First-principles data

rev-vdW-DF2 predicts that the reaction NH3* → NH2* + H* on Ru(0001) precovered with 5.9 C2H5 per nm² (1.02 nm² cell) has a r(N···H) of the scissile bond in the transition structure of 1.51 Å, a ν‡ (magnitude of the imaginary frequency, fixed slab) of 1267 cm⁻¹, a Q_ads^TS (Bader, net) of -0.27 e and a ZPVE correction to the forward barrier height of -0.26 eV.
rev-vdW-DF2 predicts that the reaction hfac* + N2H4* → Hhfac* + NH2NH* on Ir(100) (Hhfac: hexafluoroacetylacetone (enol), hfac: hexafluoroacetylacetonate) has a r(N···H) of the scissile bond in the transition structure of 1.37 Å, a transition-state O–H distance for the bond being formed of 1.17 Å, a ν‡ (magnitude of the imaginary frequency, fixed slab) of 747 cm⁻¹, a Q_ads^TS (Bader, net) of -0.95 e and a ZPVE correction to the forward barrier height of -0.13 eV.
rev-vdW-DF2 gives the reaction CH3CH(CH3)NH* → CH3CH(CH3)N* + H* on Al/Cu-terminated η2-CuAl(001) (axes b < c < a) a r(N···H) of the scissile bond in the transition structure of 1.67 Å, a ν‡ (magnitude of the imaginary frequency, fixed slab) of 1085 cm⁻¹, a Q_ads^TS (Bader, net) of -1.49 e and a ZPVE correction to the forward barrier height of -0.24 eV.
rev-vdW-DF2 predicts that the reaction Ta(NH3)Cp2* → Ta(NH2)Cp2* + H* on N-terminated ε-TaN(10-11) has a r(N···H) of the scissile bond in the transition structure of 1.40 Å, a ν‡ (magnitude of the imaginary frequency, fixed slab) of 1441 cm⁻¹, a Q_ads^TS (Bader, net) of -1.02 e and a ZPVE correction to the forward barrier height of -0.17 eV.